{"formula": "Cr₃Fe₂Co₂", "sg": "Cm", "xc": "DFT-r2SCAN", "density of electronic states g(E) within roughly 0.2 eV on either side of the Fermi level [states/eV per atom]": 0.893, "spin polarization near EF [%]": -5.49, "largest on-site spin moment [μ_B]": 2.571}
{"formula": "Fe₃Co₂Al₃", "sg": "R3m", "case": "P = 3 GPa", "xc": "DFT-PBEsol", "density of electronic states g(E) within roughly 0.2 eV on either side of the Fermi level [states/eV per atom]": 0.677, "spin polarization near EF [%]": 34.24, "largest on-site spin moment [μ_B]": 2.373}
{"formula": "Co6ZnGe", "sg": "P4/mmm", "case": "spins ferromagnetic", "xc": "DFT-PBEsol", "density of electronic states g(E) within roughly 0.2 eV on either side of the Fermi level [states/eV per atom]": 1.185, "spin polarization near EF [%]": -62.05, "largest on-site spin moment [μ_B]": 1.697}
{"formula": "Ni₂CuGa", "sg": "P4/mmm", "xc": "TPSS", "density of electronic states g(E) within roughly 0.2 eV on either side of the Fermi level [states/eV per atom]": 0.295}
{"formula": "Ta₅Mn₂", "sg": "C2/m", "xc": "DFT-PBEsol", "density of electronic states g(E) within roughly 0.2 eV on either side of the Fermi level [states/eV per atom]": 0.576, "G_VRH [GPa]": 79.66, "VRH-averaged elastic modulus E [GPa]": 214.4, "νH": 0.345, "vL (polycrystal) [km s⁻¹]": 4.670, "S-wave velocity of the polycrystalline material [km s⁻¹]": 2.269}
{"formula": "AgCu₂F₄", "sg": "P4̄2m", "case": "P = 1 GPa", "xc": "vdW-DF-cx", "density of electronic states g(E) within roughly 0.2 eV on either side of the Fermi level [states/eV per atom]": 0.693, "spin polarization near EF [%]": -96.36, "largest on-site spin moment [μ_B]": 0.368}
{"formula": "SrAgSn", "sg": "P6̄2m", "xc": "HSE12s", "density of electronic states g(E) within roughly 0.2 eV on either side of the Fermi level [states/eV per atom]": 0.383}
{"formula": "Mg₃Zr₄Al", "sg": "P4/mmm", "xc": "AM05", "density of electronic states g(E) within roughly 0.2 eV on either side of the Fermi level [states/eV per atom]": 0.777}
{"formula": "BaSbAs", "sg": "P2₁/m", "case": "ε_[001] = +0.5%, uniaxial", "xc": "OFR2", "remark": "doubtful", "density of electronic states g(E) within roughly 0.2 eV on either side of the Fermi level [states/eV per atom]": 0.317}
{"formula": "V₃Mo₅", "sg": "Im3̄m", "xc": "DFT-HSE06", "density of electronic states g(E) within roughly 0.2 eV on either side of the Fermi level [states/eV per atom]": 0.386}
{"formula": "MoRu₂Ni", "sg": "P4/mmm", "xc": "DFT-HSE06", "density of electronic states g(E) within roughly 0.2 eV on either side of the Fermi level [states/eV per atom]": 0.380, "Fermi-surface average of vF [10⁵ m/s]": 7.399}
{"formula": "FeIr₈", "sg": "I4/mmm", "xc": "MVS", "density of electronic states g(E) within roughly 0.2 eV on either side of the Fermi level [states/eV per atom]": 0.829, "spin polarization near EF [%]": 17.71, "largest on-site spin moment [μ_B]": 3.163}
{"formula": "Zr₃AlN", "sg": "Cmcm", "case": "ε_[010] = +2%, uniaxial", "xc": "r2SCAN+rVV10", "density of electronic states g(E) within roughly 0.2 eV on either side of the Fermi level [states/eV per atom]": 0.538, "strain energy [meV/atom]": 3.697, "applied uniaxial stress (σ > 0 for tension) [GPa]": 3.340}
{"formula": "Zr₄CoPdP₂", "sg": "Pm", "xc": "DFT-HSE06", "density of electronic states g(E) within roughly 0.2 eV on either side of the Fermi level [states/eV per atom]": 0.450}
{"formula": "LiZr4TiGe4", "sg": "P4/m", "xc": "rMS-RPBEl", "density of electronic states g(E) within roughly 0.2 eV on either side of the Fermi level [states/eV per atom]": 0.483}
{"formula": "Y₃Ru₂In", "sg": "P4/mmm", "case": "+2% strain along [100], no Poisson relaxation", "xc": "DFT-PBEsol", "density of electronic states g(E) within roughly 0.2 eV on either side of the Fermi level [states/eV per atom]": 0.538, "strain energy [meV/atom]": 4.119, "applied uniaxial stress (σ > 0 for tension) [GPa]": 3.091}
{"formula": "AuZn₃", "sg": "Pmm2", "xc": "DFT-PBEsol", "density of electronic states g(E) within roughly 0.2 eV on either side of the Fermi level [states/eV per atom]": 0.225, "Fermi-surface average of vF [10⁵ m/s]": 12.00, "G_VRH [GPa]": 40.55, "VRH-averaged elastic modulus E [GPa]": 109.2, "νH": 0.347, "vL (polycrystal) [km s⁻¹]": 3.948}
{"formula": "Sc2NiGa2", "sg": "Amm2", "xc": "DFT-r2SCAN", "density of electronic states g(E) within roughly 0.2 eV on either side of the Fermi level [states/eV per atom]": 0.593}
{"formula": "L12 VRh₃", "xc": "r2SCAN+rVV10", "density of electronic states g(E) within roughly 0.2 eV on either side of the Fermi level [states/eV per atom]": 0.548, "Fermi-surface average of vF [10⁵ m/s]": 5.130}
{"formula": "tungsten (W)", "sg": "Fd3̄m", "case": "(001) plane strained biaxially by +2.25%", "xc": "DFT-PBEsol", "density of electronic states g(E) within roughly 0.2 eV on either side of the Fermi level [states/eV per atom]": 1.219, "strain energy [meV/atom]": 7.844, "⟨σ∥⟩ (tension positive) [GPa]": 4.083}
{"formula": "AlB₄Sb₃P₂", "sg": "Fmm2", "xc": "DFT-r2SCAN", "density of electronic states g(E) within roughly 0.2 eV on either side of the Fermi level [states/eV per atom]": 0.268}
{"formula": "Al₃As₂Sb", "sg": "Immm", "xc": "DFT-HSE06", "density of electronic states g(E) within roughly 0.2 eV on either side of the Fermi level [states/eV per atom]": 0.233, "G_VRH [GPa]": 40.93, "VRH-averaged elastic modulus E [GPa]": 105.1, "νH": 0.284, "vL (polycrystal) [km s⁻¹]": 5.249, "S-wave velocity of the polycrystalline material [km s⁻¹]": 2.883}
{"formula": "HfTaS₃Te", "sg": "P3m1", "xc": "DFT-HSE06", "remark": "doubtful", "density of electronic states g(E) within roughly 0.2 eV on either side of the Fermi level [states/eV per atom]": 0.336}
{"formula": "TaWMoS₆", "sg": "Cm", "case": "(001) plane strained biaxially by +2%", "xc": "mBEEF", "density of electronic states g(E) within roughly 0.2 eV on either side of the Fermi level [states/eV per atom]": 0.293}
{"formula": "Ti₂AlN MAX phase", "case": "(112̄0) in-plane biaxial strain of +1.5%, no out-of-plane cell relaxation", "xc": "DFT-PBEsol", "density of electronic states g(E) within roughly 0.2 eV on either side of the Fermi level [states/eV per atom]": 0.479, "strain energy [meV/atom]": 6.491, "⟨σ∥⟩ (tension positive) [GPa]": 5.728}
{"formula": "RuCuZn2", "sg": "P4/mmm", "xc": "TPSS", "density of electronic states g(E) within roughly 0.2 eV on either side of the Fermi level [states/eV per atom]": 0.386, "Fermi-surface average of vF [10⁵ m/s]": 4.616}
{"formula": "U₃Si₂B₂", "sg": "I4/mmm", "xc": "DFT-r2SCAN", "density of electronic states g(E) within roughly 0.2 eV on either side of the Fermi level [states/eV per atom]": 1.077, "spin polarization near EF [%]": 26.67, "largest on-site spin moment [μ_B]": 1.427}
{"formula": "Sc₄Pt₃Zn", "sg": "P4/mmm", "case": "(001) plane strained biaxially by -1.6%", "xc": "DFT-r2SCAN", "density of electronic states g(E) within roughly 0.2 eV on either side of the Fermi level [states/eV per atom]": 0.550, "⟨σ∥⟩ (tension positive) [GPa]": -3.053}
{"formula": "YScTi2V2Ir4", "sg": "C222", "case": "-3% biaxial strain in the (001) plane", "xc": "DFT-HSE06", "density of electronic states g(E) within roughly 0.2 eV on either side of the Fermi level [states/eV per atom]": 0.427, "strain energy [meV/atom]": 27.22, "⟨σ∥⟩ (tension positive) [GPa]": -8.374}
{"formula": "USbTe", "sg": "P4/nmm", "xc": "DFT-PBEsol", "remark": "doubtful", "density of electronic states g(E) within roughly 0.2 eV on either side of the Fermi level [states/eV per atom]": 2.400}
{"formula": "Co₃Au₃Sn₂", "sg": "Pm", "case": "using the Co₃Cu₃Sn₂ cell parameters", "xc": "DFT-PBEsol", "density of electronic states g(E) within roughly 0.2 eV on either side of the Fermi level [states/eV per atom]": 0.653}
{"formula": "Ti2Cd", "sg": "P63/mmc", "xc": "DFT-r2SCAN", "density of electronic states g(E) within roughly 0.2 eV on either side of the Fermi level [states/eV per atom]": 0.495, "spin polarization near EF [%]": 31.94, "G_VRH [GPa]": 51.98, "VRH-averaged elastic modulus E [GPa]": 133.7, "elastic constant C11 [GPa]": 188.8, "elastic constant C12 [GPa]": 88.64}